DFT results

We ran r2SCAN on PrPd3S4 in Pm-3n (remark: 4f moments left out) and found that its net moment is 0.00 μB per atom. When MgIn₂GeN₄ in #7 is calculated with r2SCAN, the net moment is 0.00 μB per atom. When Rb₃Mg₂Cl₇ in #139 is calculated with r²SCAN+rVV10, the net moment is 0.00 μB per atom. When MgSb4Te7 in P-3m1 is calculated with vdW-DF3-opt2, the net moment is 0.00 μB per atom. When Mg₃CdO₄ in #31 is calculated with r2SCAN, the net moment is 0.00 μB per atom. We ran r2SCAN on YRuIn₂ in #63 and found that its net moment is 0.00 μB per atom. When Ni2GaS3 in Cc is calculated with r2SCAN, the net moment is 0.00 μB per atom. When Pd₅Se₈ in #216 is calculated with r²SCAN+rVV10, the net moment is 0.00 μB per atom. When HfMoO5 in C2/c is calculated with HSE06, the net moment is 0.00 μB per atom. We ran r2SCAN on Zr₃GeC₂ in #194 and found that its net moment is 0.00 μB per atom. We ran r2SCAN on Rh₄Si₅ in #11 and found that its net moment is 0.00 μB per atom. We ran r2SCAN on PtCd8Zn7Si16P32 in I-4 and found that its net moment is 0.00 μB per atom. We ran PBEsol on ZrTc₂ in #194 and found that its net moment is 0.00 μB per atom. We ran r2SCAN on KBiGeTe₃ in #156 and found that its net moment is 0.00 μB per atom. We ran HSE06 on La₁₁ScGa₂₀O₄₈ in #22 and found that its net moment is 0.00 μB per atom. We ran r²SCAN+rVV10 on Zr₂MoPd in #123 and found that its net moment is 0.00 μB per atom.